TaSn4Se10 (space group #164), As dopant on a Se site (site 2 of 5), 1-in-30 replacement
functional: optB88-vdW
density of states within about 0.4 eV of the Fermi energy: 0.279 states/eV per atom